According to rVV10, zinc indate (R3m) (remark: without LO-TO splitting) has a highest Γ-point phonon frequency of 607 cm⁻¹.
According to r²SCAN+rVV10, WPd3 (P63/mmc) has a density of states within about 0.2 eV of the Fermi energy of 0.714 states/eV per atom.
According to r2SCAN, ordered Sn0.25Ge0.75S2 (P1) has a theoretical density of 3.273 g cm⁻³, an avg. NN distance rNN of 2.235 Å, a cell length a of 6.045 Å, a lattice parameter b of 6.162 Å, a length of lattice vector c of 8.077 Å and an average bond length from Sn to its 4 closest atoms of 2.417 Å.
At the PBEsol+SOC level, Sc3Au (Pm-3n) shows a density of states within about 0.2 eV of the Fermi energy of 1.556 states/eV per atom.